HSE06 on r2SCAN geometries run on Ge (space group Fd-3m), perfect screw dislocation, Burgers vector 1/2⟨110⟩, line along ⟨110⟩, lowest core structure found, dipole array with cores 20 Å apart (remark: not checked against measurements; the cell has little or no gap, so it may not be converged; a split core, whose energy depends on the cell; the lowest core is split in two, so its energy depends on the cell) finished: E/L (core + elastic) = 0.740 eV/Å
r2SCAN on r2SCAN+rVV10 geometries run on amorphous Al2O3 with 7.2 F atoms/nm², reacted HF (split into F (on Al) and H (on O)), adsorption density 0.90 nm⁻² (remark: one small patch, and a learned potential made the glass; the surface is metastable, as it has a lower form; other products may be lower) finished: adsorbate-induced VL shift vs. the surface before adsorption = -0.13 eV
B2GP-PLYP-D3(BJ)//ωB97X-D3(BJ) run on gas-phase dissociative electron attachment e⁻ + IrCp(NMe3) → IrCp⁻ + NMe3 (remark: not checked against measurements) finished: minimum energy thermochemically required for the reaction at 0 K = 0.78 eV
DFT (r2SCAN) run on substitutional nitrogen impurity (N_O) in amorphous In-Ga-Zn-O of composition In:Ga:Zn = 5:1:3, oxygen position formerly bound to one zinc (1.99 Å) and two indium atoms (2.05, 2.09 Å) (remark: a learned potential made the glass; not checked against measurements, and a related check on crystals missed; a single hole may be bound too weakly; one site in one model; in a larger cell the conduction band may take its electrons) finished: effective U of the defect = 1.35 eV